Simulation summary

Compound  Space group  System  Functional  Remark  Result
alpha-gallium(III) nitride  -  (Li_Ga–F_i) defect complex  DFT (r2SCAN)  Li_Ga–F_i(0) can rearrange into a lower defect; Li_Ga–F_i can rearrange into a lower defect; F_i can rearrange into a lower defect  binding energy of the complex for Li_Ga⁻¹ + F_i⁺¹ → (Li_Ga–F_i)⁰ (positive if bound) 2.29 eV
Cu8Ge  I4/mmm  neutral Cu vacancy, site 8h at 0.33 0.33 0, Cu-rich  DFT (r2SCAN)  -  E_f (unrelaxed) 0.79 eV; change in total magnetic moment 0.0 μB
AgCuCdGeSe4  I-4  Cu vacancy  r2SCAN+rVV10 with HSE06 band edges  -  trap level E_t − E_v (0/−1) 0.05 eV; trap depth E_c − E_t (0/−1) 0.76 eV
SiS2-type beryllium chloride  -  H_i defect  r2SCAN+rVV10 with HSE06 band edges  further charges may be stable  ZPL energy for electron capture by the +1 charge state 4.11 eV; lattice relaxation energy for electron capture by the +1 charge state 3.03 eV